First-principles data

the Ni–Pt pair (neutral atoms, isolated) (most stable electronic state found within the spin-unrestricted approach) was studied in scalar-relativistic r²SCAN, where its ⟨S²⟩ value at R = 0.8 Å equals 0.00, its ⟨S²⟩ value at R = 0.9 Å equals 0.00, its ⟨S²⟩ value at R = 1 Å equals 0.00, its ⟨S²⟩ value at R = 1.1 Å equals 2.01, its ⟨S²⟩ value at R = 1.2 Å equals 2.01 and its ⟨S²⟩ value at R = 1.3 Å equals 2.01. The reaction SiH3CH3(g) → SiH2CH3* + H* (dissociative adsorption) at facing atoms of two dimer rows (bare Si and bare Si) on clean Si(001)-2×1 (2.36 nm² cell) was studied in transition-state theory on r²SCAN+rVV10 (remark: this method missed its lab check on barriers; a lower path may exist; a state with two lone dangling bonds may have a lower, spin-polarized form), where its log10 of the surface reaction rate constant in s⁻¹, starting from the adsorbed state, at 1000 °C equals 11.9. Within r²SCAN + Boltzmann transport with a constant mean free path, hexagonal Rh3La in P63/mmc (r2SCAN-relaxed structure) (remark: not checked against measurements) is found to have a three-axis-averaged transverse orbital Δρ/ρ(0) at Bℓ = 100 T nm (ℓ the mean free path) of 5.0 %, a three-axis-averaged transverse orbital Δρ/ρ(0) at Bℓ = 1000 T nm (ℓ the mean free path) of 81 %, an orbital magnetoresistance with field parallel to current (average of three axes, B times mean free path = 100 T nm) of 2.0 % and an orbital magnetoresistance with field parallel to current (average of three axes, B times mean free path = 1000 T nm) of 20 %. An O atom (bonded to 1 In and 2 Ga; 3.54 Å from the defect) at interstitial H (charge +1; as a hydroxyl; nearest metals Ga at 2.4 Å, Ga at 2.5 Å, In at 2.7 Å, Ga at 2.8 Å and Ga at 3.0 Å) in amorphous indium-gallium oxide (1:5 In:Ga) was studied in HSE06 on r²SCAN geometries (remark: such values missed their lab check; a learned potential made the glass), where its ¹⁷O quadrupole coupling C_Q (eQV_zz/h) equals -4.49 MHz.